* ZrN on 1.8 nm HfO2 and 0.7 nm SiO2, cap plane with 1 Al and 1 Y, oxygen plane with 1 N: our DFT code (LDA) Vth -0.118 V, channel charge per unit area 13.2 10¹²/cm², effective work function 4.09 eV, W_sep 6.35 J/m²
* AsClO(001) slab [P4/nmm]: HSE06, with the vacuum from r2SCAN+rVV10 HSE06 E_vac − E_VBM at the most stable surface 8.33 eV, E_vac − EC (HSE06) 5.69 eV
* Si: silicon with 2 Si and 1 Sn added, structure 649fc3: our DFT code (PBEsol) energy relative to the initial configuration -0.76 eV
* Y3ScO6 [R-3]: r²SCAN r2SCAN high-frequency relative permittivity 3.86
* calcium yttrium oxide (Ca3Y2O6) [C2/m]: r²SCAN calculated smallest direct band-gap energy Eg,dir 4.66 eV
* strontium titanium tantalum oxide (Sr3Ti2Ta2O12) [R32]: r²SCAN calculated band gap 2.5 eV
* calcium yttrium hydride (Ca2Y3H13) [C2/m]: r²SCAN volumetric mass density 3.37 g/cm³, energy relative to competing phases 24 meV per atom, E_coh per atom 3.28 eV atom⁻¹
* barium titanium tin oxide (Ba3Ti2SnO9) [P-3m1]: r2SCAN+rVV10 formation energy -3.2 eV atom⁻¹
* cesium rubidium zinc oxide (CsRbZnO2) [Ima2]: HSE06 calculated band gap 3.5 eV
* SiO2: α-quartz with 1 O and 1 P added, and 1 Si removed, in charge state +1, structure 0089a8: our DFT code (PBEsol) energy relative to the initial configuration -0.22 eV
* NC-Si-Si(CH2)-CH3 dimer configuration at ε = −2%: VASP (PBE, half hole) Si 2p core-level shift of the right atom 0.25 eV
* AlB2O6Sc [R-3]: r²SCAN calculated band gap 5.0 eV
* ZrW [Pm-3m]: PBE V/N 19 Å³/atom
* calcium neodymium niobium oxide (Ca2NdNbO6) [R3], element: O, temperature: 1200, vacancies: 2: PET-OMat, by classical dynamics base-10 logarithm of the oxygen tracer diffusivity D* (or its upper bound) at 1200 K and 2% vacancies on the O sublattice, by MD using a universal MLIP -6.14 cm²/s, log₁₀ O-ion conductivity (or upper bound) at 1200 K with 2% O vacancies from MD with a universal interatomic potential -0.92 S/cm
* cesium thallium fluoride (CsTlF2) [P21/m], (111) surface plane: r2SCAN+rVV10 ionization energy 5.2 eV
* ordered Ge0.75Si0.25O2 [P21/c], gap: HSE06, wavelength: 589, thickness: 500: r2SCAN with independent particles and HSE06's gap variation of the optical absorption onset with polarisation 0.89 eV, absorption coefficient at 589 nm 0.00 per μm, theoretical maximum solar cell efficiency for a film 500 nm thick 0.0 %, high-frequency dielectric constant ε∞ in the independent-particle approximation 3.51, Abbe number 63.2
* AsNThZn [P63mc]: HSE06+D3 V/N 18 Å³/atom
* holmium copper phosphide (HoCuP2) [P4/nmm], (112) surface plane: RPBE RPBE E_ads(NH3, molecular) -0.80 eV
* ordered PbZr0.5Ti0.5O3 [I4mm]: rev-vdW-DF2 volumetric mass density 7.95 g/cm³, energy relative to competing phases 16 meV per atom
* potassium iridium phosphide (KIr2P2) [I4/mmm]: r2SCAN+rVV10 V/N 20 Å³/atom
* magnesium platinum oxide (MgPt3O6) [Cmmm]: HSE06 calculated smallest direct band-gap energy Eg,dir 1.37 eV
* BaLaSnS [Cmcm], (111) surface: r²SCAN WF 2.7 eV
* intermetallic YNi2Ir3 [P6/mmm]: r²SCAN formation energy -0.4 eV atom⁻¹
* lanthanum iridium arsenide (LaIrAs) [I41md]: r2SCAN+rVV10 V/N 22 Å³/atom